formula; space group; system; theory; remark; result
CdISbSe2; C2/m; -; r²SCAN+SOC; -; harmonic average of the effective mass of holes over crystal directions 0.788 mₑ
Ag2Al4Cu3; Imm2; -; PET-OMat-S (machine-learned potential); -; "transverse acoustic velocity v_T in polycrystalline form 2.100 km/s; Θ_D (elastic) 287.7 K"
CoO6Sb2; P-31m; -; MACE-MPA-0 (machine-learned potential); not the ground state; "Hill shear modulus 57.67 GPa; polycrystalline Young's modulus (Hill) 149.6 GPa; C11 263.4 GPa; C12 117.9 GPa; C13 63.56 GPa; C33 151.3 GPa"
IrLaZn(010) slab; Pnma; 8.3 Å film; PET-OMAD-S (machine-learned potential); -; surface formation energy 1.20 J/m^2
GaNiV(11-20) slab; P-6m2; 8.1 Å film; DFT (PBEsol); -; surface formation energy 2.21 J/m^2
Al4CuNi; P-3m1; neutral aluminum vacancy defect (VAl) (12-fold site), 24-atom cell; rVV10; -; D(E) averaged from about 0.4 eV below to about 0.4 eV above E_F 0.396 states/eV per atom
Cu5Pt3; Cmmm; -; hybrid DFT (HSE06); -; D(E) averaged from about 0.4 eV below to about 0.4 eV above E_F 0.358 states/eV per atom
Pb4STe3; C2/m; (100) surface, 21.8 Å film; DFT (PBEsol); -; EA 4.45 eV
Zn2SnGeP4; I-4; -; DFT (PBEsol); -; "density 4.405 g cm⁻³; average nearest-neighbor distance 2.368 Å; unit-cell parameter a 5.526 Å; c-axis lattice parameter 11.01 Å; mean interatomic distance between zinc and its 4 nearest neighbouring atoms 2.357 Å"
Cd2Se3Zn(110) slab; Cmc2_1; 12.3 Å film; HSE12; -; ionization potential 6.55 eV
PuRh3; Pm-3m; neutral plutonium vacancy defect (VPu), 32-atom cell; LDA+SOC; -; "D(E) averaged from about 0.4 eV below to about 0.4 eV above E_F 1.870 states/eV per atom; total magnetic moment per cell 18.81 μ_B; largest single-site spin moment (m_max) 3.323 μ_B; max. abs. orbital moment on a single atom 2.755 μ_B"
Fr2I5Tl3; C2/m; -; DFT (PBEsol); -; volume per atom 48.3 Å³/atom
Al3InN2P2; P3m1; substitutional gallium on the aluminum site (GaAl) (site 2 of 3), 1 in 12; DFT (r2SCAN); -; energy of substitution 1.12 eV
Ag3CuTi4Zr4; Cm; -; DFT (r2SCAN); -; volume per atom 18.7 Å³/atom
ordered Hg0.6Zn0.4Se; Cm; substitutional cadmium on the mercury site (CdHg) (site 2 of 3), 1 in 9; HISS; -; "calculated widest DOS gap near the Fermi level E_F 1.143 eV; calculated gap between the highest occupied and lowest unoccupied levels 1.143 eV"
ScSe; P6_3/mmc; neutral selenium vacancy defect (VSe), 36-atom cell, Sc-rich; SevenNet-l3i5 (machine-learned potential); -; ΔE_f 1.19 eV
monoclinic P2W(010) slab; -; 7.9 Å film; DFT (r2SCAN); -; "average nearest-neighbor distance 2.384 Å; z_max − z_min of the slab's atomic positions 6.512 Å; minimum interatomic distance 2.206 Å"
Cl2Ni; P6_3mc; substitutional aluminum on the nickel site (AlNi), 1 in 18; vdW-DF2; -; "total magnetic moment per cell 33 μ_B; largest single-site spin moment (m_max) 1.445 μ_B"
Ti4VAl; Amm2; -; PET-MAD-S 1.6 (machine-learned potential); doubtful: the cell and its end members may not have kept one structure; energy of mixing ΔE_mix (reference states: V5Al and Ti5Al, both in space group Cmmm) 50.58 meV/atom
Co3Cu2; R-3m; -; optB88-vdW; doubtful: it includes the strain energy of another functional's geometry; heat of formation 0.10 eV atom⁻¹
Si10TaV2W2; I4/mmm; substitutional germanium on the silicon site (Ge_Si) (next to 5 Si, 4 V and 1 W), 10% Ge; hybrid DFT (HSE06); -; D(E) averaged from about 0.4 eV below to about 0.4 eV above E_F 0.218 states/eV per atom
ordered Ba0.8Ca0.2F2; I4/m; -; r²SCAN+SOC; doubtful; harmonic average of the effective mass of holes over crystal directions 4.230 mₑ
BaBiSbZn(100) slab; I4/mmm; 4.5 Å film; hybrid DFT (HSE06); -; EA 3.78 eV
Cu2Ga2NiPdZr2; P-4m2; substitutional zinc on the gallium site (ZnGa), 1 in 8; BEEF-vdW; doubtful: it includes the strain energy of another functional's geometry; energy of substitution 0.50 eV